Calculated properties

barium copper sulfide (BaCuS4) (space group P4/m, no. 83) by r²SCAN+rVV10 => density 3.57 g/cm³, energy above competing phases 78 meV/atom, cohesive energy 4.01 eV/atom, states at Fermi level 0.19 per eV per atom
platinum nickel silicide (Pt2NiSi) (space group I4/mcm, no. 140) by r²SCAN => formation energy -0.5 eV/atom
Li3Cu2Be intermetallic (space group C2/m, no. 12) by r²SCAN => volume 13 Å³/atom
cesium palladium chloride (Cs2PdCl6) (space group Fm-3m, no. 225) by HSE => computed band gap 2.5 eV
NbW intermetallic (space group Cmmm, no. 65) by r²SCAN => magnetic moment 0.0 μB/atom
Ti3C2O2 (space group R-3m, no. 166) by r²SCAN+rVV10 => magnetic moment 0.0 μB/atom
KBO2 (space group R-3c, no. 167), gap: HSE06, wavelength: 589, thickness: 500 by r²SCAN+rVV10 with independent particles and HSE06's gap, at long wavelengths => long-wave refractive index by independent particles 1.54, long-wave birefringence by independent particles 0.076 [experiment: refractive index = 1.526 (at 589 nm, middle principal value)]
cerium ruthenium carbide (CeRuC2) (space group Cmcm, no. 63) by r²SCAN => computed band gap 0.0 eV